Calculated properties

| formula | space group | theory | excess enthalpy over a mechanical mixture of Pmma TiFeH and Pmma ZrFeH [meV/atom] | Poisson's ratio ν_H in the Hill approximation | aggregate compressional wave velocity V_P [km/s] | isotropic aggregate V_S [km/s] | Θ_D (elastic) [K] |
|---|---|---|---|---|---|---|---|
| orthorhombic ordered Zr₀.₇₅Ti₀.₂₅FeH | Fmm2 | GGA-PBEsol | 23.09 | 0.324 | 5.843 | 2.980 | 451.4 |